Calculated properties

PBEsol on r2SCAN+rVV10 geometries gives a wurtzite-type ZnO(0001) capacitor with V-terminated VN(111) electrodes at zero bias (8-cation-layer monodomain film, rock-salt VN electrodes strained to match it) (remark: the same calculation in HSE06 missed its lab check; an electrode reconstructed; an interface reacted; carriers spilled into the film in r2SCAN+rVV10, so barriers and fields reflect a pinned band edge, not the interface) an n-type SBH (polarization away from the interface) of -1.10 eV, an EC − EF at the interface that the polarisation points towards of -0.15 eV, a depth of the valence-band maximum below the electrode Fermi level (P away from the interface) of 1.81 eV and a depth of the valence-band maximum below the electrode Fermi level (P toward the interface) of 0.86 eV. HSE06 band edges on the r2SCAN+rVV10 line-up gives a short-circuited Ir(111)/Hf₀.₅Zr₀.₅O₂(111)/Ir(111) capacitor with the film in the ferroelectric Pca2_1 phase (6 cation planes thick, ordered alloy, fcc Ir strained to fit the film, abrupt single-domain model, polarization counted from cubic fluorite, with 1/2 O removed and 1/2 F added for each outermost cation at its top interface, polarized away from the top interface) (remark: this method missed its lab check) an n-type SBH (polarization away from the interface) of 2.25 eV, an EC − EF at the interface that the polarisation points towards of 2.68 eV, a depth of the valence-band maximum below the electrode Fermi level (P away from the interface) of 3.48 eV and a depth of the valence-band maximum below the electrode Fermi level (P toward the interface) of 3.05 eV. TASK on r2SCAN+rVV10 geometries gives a short-circuited Mo(110)/Hf₀.₅Zr₀.₅O₂(001)/Mo(110) capacitor with a polar Pca2_1 film (8 cation planes thick, ordered alloy, bcc Mo strained to fit the film, abrupt single-domain model, polarization counted from cubic fluorite, with Mo in place of all the outermost cations and 1 O added for each outermost cation at its top interface, polarized toward the top interface) (remark: the same calculation in HSE06 missed its lab check) an n-type SBH (polarization away from the interface) of 2.00 eV, an EC − EF at the interface that the polarisation points towards of 2.82 eV, a depth of the valence-band maximum below the electrode Fermi level (P away from the interface) of 3.36 eV and a depth of the valence-band maximum below the electrode Fermi level (P toward the interface) of 2.54 eV. PBEsol with a finer k-mesh on r2SCAN+rVV10 geometries gives a wurtzite-type ZnO(0001) capacitor with C-terminated TaC(111) electrodes at zero bias (thickness 8 cation planes, B1-TaC strained in plane to the ferroelectric, atomically sharp interfaces, monodomain) (remark: the same calculation in HSE06 missed its lab check; carriers spilled into the film in r2SCAN+rVV10, so barriers and fields reflect a pinned band edge, not the interface) an n-type SBH (polarization away from the interface) of -1.20 eV, an EC − EF at the interface that the polarisation points towards of 0.30 eV, a depth of the valence-band maximum below the electrode Fermi level (P away from the interface) of 1.90 eV and a depth of the valence-band maximum below the electrode Fermi level (P toward the interface) of 0.40 eV.